With r²SCAN+rVV10 on rescaled PBEsol geometries, we obtain for a (501)-oriented surface of wolfram (No. 229) (stepped surface with (100) terraces, unreconstructed) (remark: not checked against measurements) a surface energy per unit area of 4.58 J/m2. In the lab, W (Im-3m) shows a mean surface energy of 2.765 J/m². Calculations on a surface As atom (bonded to 3 Ga, and to Mg of the adsorbate; 0.2 Å below the adsorbate-free surface's top heavy atom) beside intact adsorbed MgCp2 on bare, unpassivated (110) GaAs (surface coverage 0.74 nm⁻²) with PBEsol ΔSCF on r²SCAN+rVV10 geometries (remark: its lab check passed, but had no case like this; partly dissociated, with a bond stretched by over 18%) yield an As 3d5/2 chemical shift referenced to the substrate's own As 3d5/2 line of -0.16 eV.